Computed values

crystal; symmetry; method; DOS near EF (about ±0.2 eV) [states/eV per atom]
Ag7Al; No. 69; PBEsol; 0.283